Computed values

At the r²SCAN level, Si solute atom at the Σ3 (112) symmetric tilt grain boundary about [1-10] in fcc Cu (Γ = 1/0.63 atoms/nm²) (remark: this method missed its lab check) shows an energy change on moving the solute from a substitutional site in bulk Cu to the most stable segregation site of -0.16 eV.